Calculations on rhombohedral H2HfSe in R3m, rhombohedral with r2SCAN meta-GGA yield an average volume per atom of 12.0 Å3/atom. With HSE06+D3, we obtain for orthorhombic chlorotrifluoromethane (CClF3) in Cmc21, orthorhombic a lowest q = 0 optical phonon frequency ν_opt (minus sign if imaginary) of 19.93 cm⁻¹. Calculations on palmierite-type barium orthovanadate (-1.5% biaxial strain parallel to (0001), zero out-of-plane strain) with DD-r2SCANH yield a computed min. direct gap of 6.837 eV. In experiments on unstrained Ba3V2O8 (rhombohedral, R-3m), the optical gap is 4.0 eV (fundamental absorption boundary, optical absorption). Calculations on tetragonal CrTa4W in P4/mmm, tetragonal with r2SCAN meta-GGA yield an average volume per atom of 16.5 Å3/atom.